Task: estimate the r2SCAN + a Boltzmann size-effect model result for orthorhombic Ti3B4 (titanium boride) (Immm) ((011) single crystal, in-plane transport perpendicular to [100], fully diffuse surface scattering (p = 0)) (remark: not checked against measurements; its bulk resistivity comes from a calculation that missed its lab check).
Answer: film resistivity ρ at t = 5 nm, T = 295 K 38.2 micro-ohm cm, film resistivity ρ at t = 10 nm, T = 295 K 29.1 micro-ohm cm and film resistivity ρ at t = 20 nm, T = 295 K 24.1 micro-ohm cm

Task: estimate the r2SCAN + a Boltzmann size-effect model result for CrB-type ZrAl (Cmcm) ((101) top surface, current along [10-1], single crystal with fully diffuse surfaces) (remark: not checked against measurements; its bulk resistivity comes from a calculation that missed its lab check).
Answer: film resistivity ρ at t = 5 nm, T = 295 K 56.2 micro-ohm cm, film resistivity ρ at t = 10 nm, T = 295 K 44.0 micro-ohm cm and film resistivity ρ at t = 20 nm, T = 295 K 37.9 micro-ohm cm